* ordered Sn0.125Ge0.75Si0.125 [I-4], Al replacing Ge (site 2 of 3), 1-in-24 replacement: DFT-r2SCAN a-axis length 5.747 Å, cell parameter along the c axis 11.56 Å, mean distance between the dopant and its 4 nearest neighbours 2.507 Å, relative variation of the volume per atom 0.359 %
* TiNbCAs [P-3m1]: BEEF-vdW average DOS within approximately ±0.4 eV of the Fermi level 0.300 states/eV per atom
* Ti8ZnSb2 [C2/m], (100) surface, 13.5 Å film: r²SCAN+rVV10 γ_surf 1.6 J/m2
* TlNi3O6 [C2/m]: GAM average DOS within approximately ±0.2 eV of the Fermi level 0.744 states/eV per atom
* CaNiGa4 [Pmma], neutral Ca interstitial, 24-atom cell: DFT-HSE06 average DOS within approximately ±0.4 eV of the Fermi level 0.272 states/eV per atom
* TlNO2 [P3121], (10-10) surface, 11.1 Å film: r²SCAN+rVV10 (remark: doubtful: it includes the strain energy of another functional's geometry) γ_surf 0.2 J/m2
* Fe16IrAu [C2/m]: DFT-PBEsol average DOS within approximately ±0.4 eV of the Fermi level 0.955 states/eV per atom, spin polarization P close to the Fermi level 6.43 %, maximum zone-centre phonon frequency ω_max of the modelled cell 317.3 1/cm, largest local magnetic moment (spin contribution) 2.458 μB, excess enthalpy over a mechanical mixture of I4/mmm Fe8Ir and I4/mmm Fe8Au 11.98 meV atom⁻¹
* Mg3MoN4 [Pmn21], Ga replacing Mg (site 1 of 2), 1-in-12 replacement: SevenNet-0 (machine-learned potential) ΔE_sub 1.1 eV